Calculated properties

Compound, Symmetry, System, Theory, Remark, Result
TaN, P-62m, dilute In solute, r²SCAN, it replaces Ta; with a chemical potential of -1.69 eV for the replaced atom, solution energy referenced to the solute's elemental chemical potential 2.64 eV
Au2V3, I4/mmm, dilute Rh impurity, r²SCAN, it replaces Au; with a chemical potential of -0.21 eV for the replaced atom, solution energy referenced to the solute's elemental chemical potential -0.47 eV
L10 PdFe, -, dilute Mn impurity, r²SCAN, it replaces Fe; with a chemical potential of -0.02 eV for the replaced atom, solution energy referenced to the solute's elemental chemical potential -0.51 eV
Ni8Fe, I4/mmm, dilute Bi impurity, r²SCAN, it replaces Fe; with a chemical potential of -0.54 eV for the replaced atom, solution energy referenced to the solute's elemental chemical potential 1.91 eV
Mo5Ge3, I4/mcm, dilute Ca impurity, r²SCAN, it replaces Mo; with a chemical potential of -0.16 eV for the replaced atom, solution energy referenced to the solute's elemental chemical potential 0.52 eV
δ-Al3FeSi2, Pbcn, dilute As impurity, r²SCAN, it replaces Si; with a chemical potential of 0.0 eV for the replaced atom, solution energy referenced to the solute's elemental chemical potential 0.00 eV
Ir3Si, I4/mcm, dilute As impurity, r²SCAN, it replaces Si; with a chemical potential of -1.7 eV for the replaced atom, solution energy referenced to the solute's elemental chemical potential -0.01 eV
Ti3GaN2, P63/mmc, dilute Bi impurity, r²SCAN, it replaces Ga; with a chemical potential of -0.75 eV for the replaced atom, solution energy referenced to the solute's elemental chemical potential 0.56 eV
CuAu-I-type PdMn, -, dilute Sn impurity, r²SCAN, it replaces Mn; with a chemical potential of -0.74 eV for the replaced atom, solution energy referenced to the solute's elemental chemical potential 0.08 eV
InBa2, Pnma, dilute Cu impurity, r²SCAN, it replaces In; with a chemical potential of -1.0 eV for the replaced atom, solution energy referenced to the solute's elemental chemical potential 0.41 eV
MoGe2, Pnma, dilute boron substituting for germanium, r²SCAN, with a chemical potential of -0.14 eV for the replaced atom, solution energy referenced to the solute's elemental chemical potential 0.99 eV
B20 CrSi, -, dilute boron substituting for silicon, r²SCAN, with a chemical potential of -0.33 eV for the replaced atom, solution energy referenced to the solute's elemental chemical potential 1.03 eV
B1 HfN, -, dilute Al impurity, r²SCAN, it replaces Hf; with a chemical potential of -1.16 eV for the replaced atom, solution energy referenced to the solute's elemental chemical potential 0.84 eV
La2Ni2In, Pbam, dilute As solute, r²SCAN, it replaces Ni; with a chemical potential of -0.35 eV for the replaced atom, solution energy referenced to the solute's elemental chemical potential -2.47 eV
Mg2NiRh5B2, P4/mbm, dilute Ga solute, r²SCAN, it replaces Ni; with a chemical potential of -0.33 eV for the replaced atom, solution energy referenced to the solute's elemental chemical potential -2.63 eV
WC-type MoN, -, dilute oxygen substituting for nitrogen, r²SCAN, with a chemical potential of -1.09 eV for the replaced atom, solution energy referenced to the solute's elemental chemical potential -1.53 eV
ScB9N, R-3m, dilute Au impurity, r²SCAN, it replaces Sc; with a chemical potential of -3.3 eV for the replaced atom, solution energy referenced to the solute's elemental chemical potential 1.56 eV
Cr3Ge, Pm-3n, dilute boron substituting for germanium, r²SCAN, with a chemical potential of -0.03 eV for the replaced atom, solution energy referenced to the solute's elemental chemical potential 0.87 eV
Ru3IrO8, Immm, dilute N solute on O's site, r²SCAN, with a chemical potential of -1.46 eV for the replaced atom, solution energy referenced to the solute's elemental chemical potential 0.97 eV
B27 TiSi, -, dilute Ba impurity, r²SCAN, it replaces Ti; with a chemical potential of -1.54 eV for the replaced atom, solution energy referenced to the solute's elemental chemical potential 5.19 eV
PdNi7Si8, P-1, dilute Fe impurity, r²SCAN, it replaces Pd; with a chemical potential of -0.99 eV for the replaced atom, solution energy referenced to the solute's elemental chemical potential -0.60 eV
ZrGe2, Cmcm, dilute Sc impurity, r²SCAN, it replaces Zr; with a chemical potential of -1.88 eV for the replaced atom, solution energy referenced to the solute's elemental chemical potential -1.97 eV
Al, Fm-3m, dilute Ti solute, r²SCAN, it replaces Al, solution energy referenced to the solute's elemental chemical potential -1.16 eV; solution energy at the solubility limit 0.60 eV; solute relaxation volume 0.7 Å³ per solute atom; binding energy E_b of the most strongly bound adjacent solute–vacancy pair -0.31 eV
θ-CuAl2, I4/mcm, dilute Se solute, r²SCAN, it replaces Al; with a chemical potential of 0.0 eV for the replaced atom, solution energy referenced to the solute's elemental chemical potential 0.75 eV